Calculated properties

clean (110) surface of tungsten in comparison with amorphous SiO$_{2}$ bearing 4.1 OH per square nanometer, initial uptake of HfCl4 after the inhibitor thiophene (100 Pa; a layer with a one-molecule gap in each cell wherever it stays), p$_{precursor}$ = 10 Pa
functional: transition-state theory on optB88-vdW//r²SCAN+rVV10 (no better than guessing on published processes)
remark: r2SCAN+rVV10 missed its lab check on sticking probabilities; first steps on ideal surfaces, not a film's selectivity; one patch of a glass that a learned potential made; the limits are for a further step that takes 1 s or no time; the slab has a lower form; this approach missed its lab check on selectivity; uptake on W(110) may be too high
lower bound on the uptake rate on W(110) relative to that on SiO$_{2}$ at 350 °C, as log10: -3.6
upper bound on log10 of the uptake-rate ratio, W(110) to SiO$_{2}$, at 350 °C: 0.1